Simulation summary

Within r2SCAN on r2SCAN+rVV10 geometries, the adsorbed product of the step SiMe3* → SiMe2* + Me* (earlier: SiMe3(NMe2) dissociates at its bond to NMe2) on bare Rh(111) surface (coverage 1.01 per nm²) (remark: the product may have lower forms) is found to have a work function after adsorption of 4.02 eV.